* reaction Ru(cymene)(chd)* + O* → Ru(cyclo[CH2CHCHCHCHCH])(cymene)* + OH* on Ru(0001) precovered with 7.5 O per nm², 1.59 nm² cell, chd: 1,3-cyclohexadiene, cymene: p-cymene: optB88-vdW//rev-vdW-DF2 (remark: the same calculation in rev-vdW-DF2 missed its lab check on clean surfaces' barriers; includes a transfer of charge that depends on the cell, and is probably overstated) Ea relative to separately adsorbed reactants 0.61 eV
* insertion Sn(CH3)4(g) + SiHCl(g) → Sn(SiHClCH3)(CH3)3(g): ωB97X-D3(BJ) reaction entropy ΔSr (298 K, 1 bar) -147.5 J/(mol K), ΣZPE(products) − ΣZPE(reactants) 12.2 kJ/mol